Calculated properties

crystal & case & functional & remark & result \\
\hline
aqueous cleavage of the Si-O bond of SiF2-O in the ring SiF2O(SiH2O)3 (a cluster model of SiO2) by water & 3 further explicit waters, in pure water, an alternative to the lowest path found, associative path & r²SCAN-D4/SMD//B3LYP-D4 & this method missed its lab check & Gibbs energy barrier at 25 °C (largest rise from the reactants or any minimum reached first) 42.0 kJ/mol \\
ethylenediamine-assisted reaction SiF3-OSiH3 + H2O (aq, Si-O cleavage, SiO2 cluster model) & 3 further explicit waters, etchant at 1 mol/L, associative path & PBE0-D3(BJ)/SMD//B3LYP-D4 & this method missed its lab check; another path, with a much lower barrier, may be taken instead & Gibbs energy barrier at 25 °C (largest rise from the reactants or any minimum reached first) 45.8 kJ/mol; log10 of the Eyring rate per bond in s⁻¹ (25 °C, 1 mol/L of etchant) 4.8 \\
aqueous-phase scission of the silicon–oxygen bond in Si(OSiH3)2(OH)-OSiH3 (a molecular model for SiO2) by NH3 & 3 further explicit waters, etchant at 1 mol/L, an alternative to the lowest path found, associative path & r²SCAN-D4/SMD//B3LYP-D4 & this method missed its lab check & Gibbs energy barrier at 25 °C (largest rise from the reactants or any minimum reached first) 113.9 kJ/mol \\
wet-etch reaction in which aqueous F⁻ breaks the Si-Si bond of silicon modeled as a Si(SiH3)2(OH)-SiH3 cluster & 4 further explicit waters, etchant at 1 mol/L, an alternative to the lowest path found, associative path & LC-ωPBE-D3(BJ)/SMD//B3LYP-D4 & this method missed its lab check & Gibbs energy barrier at 25 °C (largest rise from the reactants or any minimum reached first) 85.8 kJ/mol \\
Si-C bond breaking by F⁻ in the water-solvated SiF3-CH3 cluster model of a low-dielectric-constant organosilicate & 3 further explicit waters, etchant at 1 mol/L, an alternative to the lowest path found, associative path & LC-ωPBE-D3(BJ)/SMD//B3LYP-D4 & this method missed its lab check; rough, as a constrained structure stands in for a saddle & Gibbs energy barrier at 25 °C (largest rise from the reactants or any minimum reached first) 129.6 kJ/mol \\
aqueous cleavage of the Al-O bond of Al(OH)2(H2O)-OSi(OH)3 (a cluster model of a silicate of Al) by acid hydrolysis with H3O⁺ & 3 further explicit waters, etchant at 1 mol/L, hydrolysis & ωB97M-V/C-PCM//B3LYP-D4 & this method missed its lab check; the metal has fewer neighbors than in many solids, so may react far more easily than its film; the metal may hold too few waters; ωB97M-V's barriers on metals are below measured ones; forms with a further bridge, which can be much lower, were left out & Gibbs energy barrier at 25 °C (largest rise from the reactants or any minimum reached first) 37.4 kJ/mol; log10 of the Eyring rate per bond in s⁻¹ (25 °C, 1 mol/L of etchant) 6.2 \\
aqueous cleavage of the Si-O bond of Si(CH(CH3)2)(OH)2-OSiH3 (a cluster model of a low-k film or a silane's monolayer) by F⁻ & 3 further explicit waters, etchant at 1 mol/L, associative path & ωB97M-V/SMD//B3LYP-D4 & this method missed its lab check & Gibbs energy barrier at 25 °C (largest rise from the reactants or any minimum reached first) 70.5 kJ/mol; log10 of the Eyring rate per bond in s⁻¹ (25 °C, 1 mol/L of etchant) 0.4; log10 of the second-order Eyring rate constant per bond in L mol⁻¹ s⁻¹ (25 °C, dilute limit) 0.4 \\
aqueous cleavage of the Si-H bond of Si(OSiH3)3-H (a cluster model of silicon's native oxide) by HF with HCl & 3 further explicit waters, etchant at 1 mol/L, its parts already together, an alternative to the lowest path found, direct path with no adduct & LC-ωPBE-D3(BJ)/SMD//B3LYP-D4 & this method missed its lab check & Gibbs energy barrier at 25 °C (largest rise from the reactants or any minimum reached first) 108.1 kJ/mol \\
the aqueous cleavage of the Ge-O bond of GeH(GeH3)2-OH (a cluster model of germanium) by H3PO4 & 3 further explicit waters, etchant at 1 mol/L, an alternative to the lowest path found, direct path with no adduct & ωB97M-V/SMD//B3LYP-D4 & this method missed its lab check; rough, as a constrained structure stands in for a saddle & Gibbs energy barrier at 25 °C (largest rise from the reactants or any minimum reached first) 56.7 kJ/mol \\
H3O⁺-mediated Al–O bond hydrolysis in Al(OH)F(H2O)–OAl(OH)2(H2O) (Al2O3 cluster model) in aqueous solution & 3 further explicit waters, etchant at 1 mol/L, hydrolysis & ωB97M-V/C-PCM//B3LYP-D4 & this method missed its lab check; the metal has fewer neighbors than in many solids, so may react far more easily than its film; the metal may hold too few waters; ωB97M-V's barriers on metals are below measured ones; forms with a further bridge, which can be much lower, were left out & Gibbs energy barrier at 25 °C (largest rise from the reactants or any minimum reached first) 79.8 kJ/mol; log10 of the Eyring rate per bond in s⁻¹ (25 °C, 1 mol/L of etchant) -1.2 \\
the aqueous cleavage of the Sn-O bond of Sn(OH)2F-OSn(OH)3 (a cluster model of SnO2) by HF with H3O⁺ & 3 further explicit waters, etchant at 1 mol/L, its parts already together, an alternative to the lowest path found, a path on which the metal first binds the new group & ωB97M-V/C-PCM//B3LYP-D4 & this method missed its lab check; the vibrations don't confirm a saddle; the metal has fewer neighbors than in many solids, so may react far more easily than its film; the metal may hold too few waters; ωB97M-V's barriers on metals are below measured ones; forms with a further bridge, which can be much lower, were left out & Gibbs energy barrier at 25 °C (largest rise from the reactants or any minimum reached first) 70.3 kJ/mol \\
the aqueous cleavage of the Si-N bond of Si(NHSiH3)3-NH2 (a cluster model of silicon nitride) by H2PO4⁻ & 3 further explicit waters, etchant at 1 mol/L, associative path & LC-ωPBE-D3(BJ)/SMD//B3LYP-D4 & this method missed its lab check; ωB97M-V's Si-N barriers are far below those from measured etch rates & Gibbs energy barrier at 25 °C (largest rise from the reactants or any minimum reached first) 34.7 kJ/mol; log10 of the Eyring rate per bond in s⁻¹ (25 °C, 1 mol/L of etchant) 6.7 \\
aqueous cleavage of the Ga-O bond of [Ga(OH)3-OSi(OH)3]⁻ (a cluster model of a silicate of Ga) by HF with H3O⁺ & 3 further explicit waters, etchant at 1 mol/L, its parts already together, a path on which the metal first binds the new group & r²SCAN-D4/SMD//B3LYP-D4 & this method missed its lab check; the metal has fewer neighbors than in many solids, so may react far more easily than its film; the metal may hold too few waters; ωB97M-V's barriers on metals are below measured ones; forms with a further bridge, which can be much lower, were left out & Gibbs energy barrier at 25 °C (largest rise from the reactants or any minimum reached first) 25.9 kJ/mol; log10 of the Eyring rate per bond in s⁻¹ (25 °C, 1 mol/L of preassociated etchant) 8.3 \\
aqueous oxidation of the Si-Si bond of Si(GeH3)2(OH)-SiH3 (a cluster model of SiGe) by peracetic acid & 3 further explicit waters, etchant at 1 mol/L, an alternative to the lowest path found, multistep oxidation & r²SCAN-D4/SMD//B3LYP-D4 & this method missed its lab check & Gibbs energy barrier at 25 °C (largest rise from the reactants or any minimum reached first) 65.5 kJ/mol \\
Ge-H oxidation of GeF3-H by CH3COOOH(aq) & 3 further explicit waters, etchant at 1 mol/L, multistep oxidation & PBE0-D3(BJ)/SMD//B3LYP-D4 & this method missed its lab check; ωB97M-V's barriers for Ge and SiGe are far above those from measured etch rates & Gibbs energy barrier at 25 °C (largest rise from the reactants or any minimum reached first) 91.4 kJ/mol; log10 of the Eyring rate per bond in s⁻¹ (25 °C, 1 mol/L of etchant) -3.2 \\
wet-etch reaction in which aqueous F⁻ breaks the Si-Si bond of silicon modeled as a Si(OH)F2-SiH3 cluster & 3 further explicit waters, etchant at 1 mol/L, associative path & ωB97M-V/SMD//B3LYP-D4 & this method missed its lab check & Gibbs energy barrier at 25 °C (largest rise from the reactants or any minimum reached first) 71.7 kJ/mol; log10 of the Eyring rate per bond in s⁻¹ (25 °C, 1 mol/L of etchant) 0.2; log10 of the second-order Eyring rate constant per bond in L mol⁻¹ s⁻¹ (25 °C, dilute limit) 2.1 \\
the aqueous cleavage of the Si-O bond of Si(NHSiH3)2(OH)-OSiH3 (a cluster model of silicon oxynitride) by HF2⁻ & 3 further explicit waters, etchant at 1 mol/L, associative path & LC-ωPBE-D3(BJ)/SMD//B3LYP-D4 & this method missed its lab check & Gibbs energy barrier at 25 °C (largest rise from the reactants or any minimum reached first) 56.5 kJ/mol; log10 of the Eyring rate per bond in s⁻¹ (25 °C, 1 mol/L of etchant) 2.9 \\
aqueous oxidation of the Si-H bond of Si(OSiH3)3-H (a cluster model of silicon's native oxide) by H2O2 with H3O⁺ & 3 further explicit waters, etchant at 1 mol/L, its parts already together, a second alternative to the lowest path found, multistep oxidation & ωB97M-V/SMD//B3LYP-D4 & this method missed its lab check & Gibbs energy barrier at 25 °C (largest rise from the reactants or any minimum reached first) 140.2 kJ/mol \\
the aqueous cleavage of the Si-H bond of SiH2(GeH3)-H (a cluster model of SiGe) by OH⁻ & 3 further explicit waters, etchant at 1 mol/L, an alternative to the lowest path found, associative path & LC-ωPBE-D3(BJ)/SMD//B3LYP-D4 & this method missed its lab check & Gibbs energy barrier at 25 °C (largest rise from the reactants or any minimum reached first) 86.5 kJ/mol \\
the aqueous cleavage of the Ge-S bond of Ge(OH)3-SGeH3 (a cluster model of sulfur-passivated germanium) by HF2⁻ & 3 further explicit waters, etchant at 1 mol/L, associative path & ωB97M-V/SMD//B3LYP-D4 & this method missed its lab check & Gibbs energy barrier at 25 °C (largest rise from the reactants or any minimum reached first) 62.4 kJ/mol; log10 of the Eyring rate per bond in s⁻¹ (25 °C, 1 mol/L of etchant) 1.9; log10 of the second-order Eyring rate constant per bond in L mol⁻¹ s⁻¹ (25 °C, dilute limit) 1.9 \\
the aqueous cleavage of the Si-N bond of Si(NH2)F2-N(SiH3)2 (a cluster model of silicon nitride) by HF & 3 further explicit waters, etchant at 1 mol/L, an alternative to the lowest path found, associative path & PBE0-D3(BJ)/SMD//B3LYP-D4 & this method missed its lab check; ωB97M-V's Si-N barriers are far below those from measured etch rates & Gibbs energy barrier at 25 °C (largest rise from the reactants or any minimum reached first) 39.2 kJ/mol \\
aqueous cleavage of the Si-O bond of Si(OH)3-OH by two HF & 3 further explicit waters, etchant at 1 mol/L, its parts already together, an alternative to the lowest path found, associative path & LC-ωPBE-D3(BJ)/SMD//B3LYP-D4 & this method missed its lab check & Gibbs energy barrier at 25 °C (largest rise from the reactants or any minimum reached first) 63.1 kJ/mol \\
the aqueous oxidation of the Si-H bond of Si(SiH3)2F-H (a cluster model of silicon) by H2O2 with HF & 3 further explicit waters, etchant at 1 mol/L, its parts already together, one-step oxidation & PBE0-D3(BJ)/SMD//B3LYP-D4 & this method missed its lab check & Gibbs energy barrier at 25 °C (largest rise from the reactants or any minimum reached first) 90.9 kJ/mol; log10 of the Eyring rate per bond in s⁻¹ (25 °C, 1 mol/L of preassociated etchant) -3.1 \\
H3O⁺-mediated Si–O bond hydrolysis in Si(OH)3–OSi(OH)3 (SiO2 cluster model) in aqueous solution & 1 further explicit water, etchant at 1 mol/L, associative path & r²SCAN-D4/SMD//B3LYP-D4 & this method missed its lab check; with so few waters the separated reactants lie too high, so the etchant seems too reactive & Gibbs energy barrier at 25 °C (largest rise from the reactants or any minimum reached first) 84.3 kJ/mol; log10 of the Eyring rate per bond in s⁻¹ (25 °C, 1 mol/L of etchant) -2.0 \\
wet-etch step in which aqueous OH⁻ breaks the Si-N bond of the SiCN cluster model Si(CH2SiH3)(OH)2-NHSiH3 & 3 further explicit waters, etchant at 1 mol/L, an alternative to the lowest path found, associative path & r²SCAN-D4/SMD//B3LYP-D4 & this method missed its lab check; ωB97M-V's Si-N barriers are far below those from measured etch rates & Gibbs energy barrier at 25 °C (largest rise from the reactants or any minimum reached first) 70.6 kJ/mol \\
aqueous-phase reaction of H2O with SiH2F-SiH3 (Si cluster model) that breaks the Si-Si bond & 3 further explicit waters, in pure water, associative path & LC-ωPBE-D3(BJ)/SMD//B3LYP-D4 & this method missed its lab check; the vibrations don't confirm a saddle & Gibbs energy barrier at 25 °C (largest rise from the reactants or any minimum reached first) 104.5 kJ/mol; log10 of the Eyring rate per bond in s⁻¹ (25 °C, in pure water) -5.5 \\
OH⁻-induced Si–H bond rupture in SiH(SiH3)2-H (a molecular model of silicon) in aqueous media & 6 further explicit waters, etchant at 1 mol/L, associative path & r²SCAN-D4/SMD//B3LYP-D4 & this method missed its lab check & Gibbs energy barrier at 25 °C (largest rise from the reactants or any minimum reached first) 60.3 kJ/mol; log10 of the Eyring rate per bond in s⁻¹ (25 °C, 1 mol/L of etchant) 2.2 \\
the aqueous cleavage of the Ge-Ge bond of GeH3-GeH3 (a cluster model of germanium) by F⁻ & 3 further explicit waters, etchant at 1 mol/L, direct path with no adduct & DLPNO-CCSD(T)/CBS//B3LYP-D4 plus ωB97M-V/SMD solvation & this method missed its lab check; ωB97M-V's barriers for Ge and SiGe are far above those from measured etch rates & Gibbs energy barrier at 25 °C (largest rise from the reactants or any minimum reached first) 167.1 kJ/mol; log10 of the Eyring rate per bond in s⁻¹ (25 °C, 1 mol/L of etchant) -16.5 \\
the aqueous oxidation of the Si-H bond of Si(OH)-H on an edge of a ten-atom cage cut from silicon and capped with H, as on a (100) face (a cluster model of silicon) by H2O2 & 3 further explicit waters, etchant at 1 mol/L, multistep oxidation & ωB97M-V/SMD//B3LYP-D4 & this method missed its lab check & Gibbs energy barrier at 25 °C (largest rise from the reactants or any minimum reached first) 121.1 kJ/mol; log10 of the Eyring rate per bond in s⁻¹ (25 °C, 1 mol/L of etchant) -8.4; log10 of the second-order Eyring rate constant per bond in L mol⁻¹ s⁻¹ (25 °C, dilute limit) -8.4 \\
ethylenediamine-assisted reaction Si(OH)3-OSiH3 + H2O (aq, Si-O cleavage, SiO2 cluster model) & 3 further explicit waters, etchant at 1 mol/L, an alternative to the lowest path found, associative path & r²SCAN-D4/SMD//B3LYP-D4 & this method missed its lab check & Gibbs energy barrier at 25 °C (largest rise from the reactants or any minimum reached first) 53.6 kJ/mol \\
HF2⁻-induced Si–O bond breaking in the oxidized-SiGe model compound SiF3-OGe(OH)3 in water & 3 further explicit waters, etchant at 1 mol/L, an alternative to the lowest path found, associative path & LC-ωPBE-D3(BJ)/SMD//B3LYP-D4 & this method missed its lab check; rough, as a constrained structure stands in for a saddle & Gibbs energy barrier at 25 °C (largest rise from the reactants or any minimum reached first) 29.9 kJ/mol \\
Ge–Ge bond scission by aqueous HF2⁻ in GeH(GeH3)(SiH3)-GeH3 (SiGe cluster model) & 3 further explicit waters, etchant at 1 mol/L, direct path with no adduct & PBE0-D3(BJ)/SMD//B3LYP-D4 & this method missed its lab check; ωB97M-V's barriers for Ge and SiGe are far above those from measured etch rates & Gibbs energy barrier at 25 °C (largest rise from the reactants or any minimum reached first) 162.1 kJ/mol; log10 of the Eyring rate per bond in s⁻¹ (25 °C, 1 mol/L of etchant) -15.6 \\